First-principles data

clean Mo(110) surface versus an a-SiO$_{2}$ surface with 4.1 OH groups per nm², initial uptake of MoCl5 after the inhibitor 3-hexyne (100 Pa; a full layer wherever it stays), precursor pressure of 10 Pa | transition-state theory on r2SCAN+rVV10 (no better than guessing on published processes) (remark: this method missed its lab check on sticking probabilities; first steps on ideal surfaces, not a film's selectivity; one patch of a glass that a learned potential made; the limits are for a further step that takes 1 s or no time; the slab has a lower form; this approach missed its lab check on selectivity; uptake on Mo(110) is rough; uptake on SiO2 may be too low) | lower limit of log10 r$_{uptake}$(Mo(110)) − log10 r$_{uptake}$(SiO$_{2}$) at 400 °C -0.6 | lower limit of log10 r$_{uptake}$(Mo(110)) − log10 r$_{uptake}$(SiO$_{2}$) at 550 °C -3.0 | upper bound on log10 of the uptake-rate ratio, Mo(110) to SiO$_{2}$, at 400 °C 1.8 | upper bound on log10 of the uptake-rate ratio, Mo(110) to SiO$_{2}$, at 550 °C 2.2